First-principles data

the study of a defect (r2SCAN, against HSE06's band edges, with one trapped carrier's self-interaction removed) gives K incorporated on the Ca sublattice (K<sub>Ca</sub>) in calcium zinc oxysulfide (CaZnOS) in P6<sub>3</sub>mc a defect formation energy (DFE) with E<sub>F</sub> at the center of the band gap, under defect-favoring growth conditions of 0.95 eV.

the study of a defect (r2SCAN, against HSE06's band edges) gives Fe incorporated on the Sn sublattice (Fe<sub>Sn</sub>) in BeZnSn<sub>2</sub>As<sub>4</sub> in I-4 a defect formation energy (DFE) with E<sub>F</sub> at the center of the band gap, under defect-favoring growth conditions of 0.86 eV and an E<sub>form</sub> (lowest-energy defect site, midgap E<sub>F</sub>, growth conditions favouring the defect) of 0.86 eV.